First-principles data

At the r²SCAN+rVV10 level, the reaction Si-O + HCl → Si-Cl + H-O of one molecule with one Si-O bond in organosilica glass (SiCOH) with equimolar CH3 and Si (model composition Si22C22O33H66) (at one 1.64 Å bond picked for a low transition state, with the attacked Si bonded to O at 1.62, O at 1.64, O at 1.65 and C at 1.84 Å, and the leaving O to 2 Si at an angle of 127° to the bond, before the molecule comes) (remark: the glass is a bond-switching model) shows a net atomic charge on the attacked Si (Bader) of 3.14 e and a Bader charge on the leaving O atom of -1.64 e.
According to r²SCAN+rVV10, the reaction Si-CH3 + H2 → Si-H + CH4 of one molecule with one Si-CH3 bond in porous carbon-doped oxide (SiCOH) with a methyl-to-silicon ratio of 2:3 (Si27C18O45H54 supercell) (at one 1.83 Å bond picked as typical, with the attacked Si bonded to 3 O and 1 C, and the leaving C to 3 H and 1 Si at angles of 110°, 110° and 112° to the bond, with the molecule beside it, before it reacts) (remark: the glass is a bond-switching model) has a net atomic charge on the attacked Si (Bader) of 3.16 e, a Bader charge on the leaving C atom of -0.76 e, a partial charge (Bader) on the attacking H of the molecule of 0.00 e and a net Bader charge on the transferring H of 0.00 e.
At the r²SCAN+rVV10 level, the reaction Si-O + H2O → Si-OH + H-O of one molecule with one Si-O bond in fluorine-doped silicate glass (SiOF) with 7 at% F (Si36F8O68 supercell) (at one 1.63 Å bond picked as typical, with the attacked Si bonded to 4 O, and the leaving O to 2 Si at an angle of 130° to the bond, with the molecule beside it, before it reacts) (remark: the glass is a bond-switching model) shows a net atomic charge on the attacked Si (Bader) of 3.27 e, a Bader charge on the leaving O atom of -1.63 e, an atoms-in-molecules (AIM) net charge of the molecule's oxygen of -1.30 e and a net Bader charge on the transferring H of 0.63 e.
According to r²SCAN+rVV10, the reaction Si-H + H2S → Si-SH + H2 of one molecule with one Si-H bond in SiN:H (amorphous, H content 20 at.%, model Si44N62H26) (at one 1.48 Å bond picked as typical, with the attacked Si bonded to 1 H and 3 N, and the leaving H to 1 Si, before the molecule comes) (remark: the glass is a bond-switching model) has a net atomic charge on the attacked Si (Bader) of 2.98 e and a Bader charge on the leaving H atom of -0.68 e.